Crystal & Space group & Method & Result \\
\hline
TiCoSn & F-43m & r2SCAN0 & spin magnetic moment of Ti 0.79 μ_B; spin magnetic moment of Co 1.98 μ_B \\
rhombohedral TiF$_{3}$ & - & r2SCAN & spin magnetic moment of Ti 0.72 μ_B \\
Ti$_{2}$Ga & P6$_{3}$/mmc & revTPSS & spin magnetic moment of Ti 0.00 μ_B \\
Na$_{2}$Ti$_{2}$As$_{2}$O & I4/mmm & vdW-DF-cx & spin magnetic moment of Ti 0.06 μ_B \\